First-principles data

| crystal | symmetry | functional | result |
|---|---|---|---|
| hexagonal SrAlGe | P6$_{3}$/mmc, no. 194 | r2SCAN meta-GGA | average Bader volume per Sr atom 20.5 Å3; average Bader volume per Al atom 16.4 Å3; average Bader volume per Ge atom 39.5 Å3 |
| Sc3PSe2 | Immm | r2SCAN meta-GGA | average Bader volume per Sc atom 11.1 Å3; average Bader volume per P atom 28.0 Å3; average Bader volume per Se atom 28.9 Å3 |
| tetragonal K$_{2}$YbMgAs$_{2}$ | P$\bar{4}$m2, no. 115 | r²SCAN+rVV10 | average Bader volume per K atom 24.3 Å3; average Bader volume per Yb atom 18.4 Å3; average Bader volume per Mg atom 8.1 Å3; average Bader volume per As atom 49.6 Å3 |
| orthorhombic K$_{2}$RuOF$_{4}$ | Pbam, no. 55 | r2SCAN meta-GGA | average Bader volume per K atom 19.2 Å3; average Bader volume per Ru atom 10.8 Å3; average Bader volume per O atom 13.5 Å3; average Bader volume per F atom 14.8 Å3 |